DFT results

| compound | space group | system | method | result | expt. |
|---|---|---|---|---|---|
| KScO2 | R-3m | - | DD-r2SCANH | computed E_gap 6.7 eV | - |
| thorium ruthenium antimonide Th₃RuSb₃ | I-4m2 | - | LDA | density 9.80 g/cm³; DOS(EF) 0.47 per eV per atom | - |
| Pd deposited on Pd(100) at 350 K at a rate of 0.003 ML/s | - | - | VASP (PBE) | terrace migration barrier 0.737 eV; activation energy for step descent 0.901 eV; decimal logarithm of the island density per square centimetre 12.65; bare seed fraction at 1 ML 31.5 %; atoms embedded in the seed layer by exchange 0.0 % | - |
| NiAs-type RhBi | - | - | PBE | density 11.99 g/cm³; decomposition energy ΔEd (compound minus competing phases) -14 meV/atom; cohesive energy of the solid 4.28 eV/atom; DOS(EF) 0.70 per eV per atom | density 12.65 g/cm³ (pycnometric) |
| lithium magnesium tantalum oxide LiMg₅TaO₈ | Immm | ion: Mn4+ | r2SCAN+U, scaled to measurement | r2SCAN+U ²E → ⁴A₂ transition energy of Mn⁴⁺ 1.86 eV | - |
| barium phosphide Ba₂P | P-3m1 | (0001)-oriented surface | r2SCAN+rVV10 | surface energy per unit area 0.3 J/m2 | - |
| CdAl₂O(BO₃)₂ | R32 | - | r2SCAN+rVV10 | DOS effective mass of electrons mde 0.57 m0; effective electron mass mn* in the direction of lowest mass 0.55 m0; m*e along the heaviest axis 0.64 m0; energy of the next band above the CBM at the same k-point, relative to the CBM 2.99 eV; m*_DOS,h 12.41 m0; lowest hole effective mass in any crystal direction 2.60 m0 | - |
| Na2SnSe2 | Pnma | - | HSE06 | computed Eg (direct) 2.19 eV | - |